At the r²SCAN level, monoclinic Ca$_5$Al$_2$Si$_3$O$_{14}$ in C2/c, No. 15 shows a B$_0$ of 172 GPa. At the r²SCAN level, Y3ScMg12 in P4/mmm shows a N(E$_F$) of 0.82 per eV per atom. According to r²SCAN+rVV10, trigonal KCaPuCl$_6$ in P$\bar{3}$1c, No. 163 has a m*$_{DOS}$ (electrons) of 18 m_e, a 300 K effective density of conduction-band states N$_C$ of 1.9e+21 cm⁻³, a separation between the lowest conduction band and the next one of the same spin of 0.00 eV, an energy offset to the CBM of the other spin channel of 1.65 eV, a m$_h$* (DOS) of 24 m_e and a 300 K effective density of valence-band states N$_V$ of 3e+21 cm⁻³. At the r²SCAN level, NiNb3Se6 in P6322 shows a net magnetization of 0.00 μB per atom. At the r²SCAN level, tetragonal La$_2$MgSn$_8$ in P4/mmm, No. 123 shows a real part of the relative permittivity at 633 nm of -18 and an absorptive part ε$_2$ of the complex permittivity for 633 nm light of 19. At the r²SCAN level, monoclinic MgPd$_4$Zn in C2/m, No. 12 shows a stiffness coefficient c$_{46}$ of 5.8 GPa. At the r²SCAN level, tetragonal MgPd$_{15}$Bi$_4$ in P4/mmm, No. 123 shows an interband ε$_2$ at 3 eV of 12 and an interband ε$_2$ at 5 eV of 6.9. At the r²SCAN level, monoclinic Mn$_2$Au$_6$In in C2/m, No. 12 shows an intraband plasma frequency of 6.25 eV, an rms electron group velocity at E$_F$ of 8.66 ×10⁵ m/s, a figure of merit ρ$_{0λ}$ of 12.1 ×10⁻¹⁶ Ω m², a minimum plasma frequency of 5.68 eV, a maximum plasma frequency of 6.81 eV and a ρλ product along the best axis of 10.1 ×10⁻¹⁶ Ω m². According to r²SCAN+U, tetragonal BiMn(AsO$_4$)$_2$ in I$\bar{4}$m2, No. 119 has a N(E$_F$) of 0.32 per eV per atom. According to r²SCAN, orthorhombic Sr$_2$AlSbTe$_5$ in Cmc2$_1$, No. 36 has a r²SCAN energy gap without spin-orbit interaction of 1.27 eV. At the r²SCAN level, monoclinic WMo$_2$Ga$_8$ in C2/m, No. 12 shows a n(Ga 4p) per atom summed over filled states of 2.0 and a Ga 4p-band center vs. E$_F$ (occupied states) of -4.36 eV. According to r²SCAN, Ti2Cu2GeSiAs2 in P-4m2 has a Ti 3d partial density of states at the Fermi level per eV per Ti atom of 0.54, a Cu 3d partial density of states at the Fermi level per eV per Cu atom of 0.045, a Ge 4s partial density of states at the Fermi level per eV per Ge atom of 0.021, a Ge 4p partial density of states at the Fermi level per eV per Ge atom of 0.11, a Si 3p partial density of states at the Fermi level per eV per Si atom of 0.12 and an As 4s partial density of states at the Fermi level per eV per As atom of 0.003.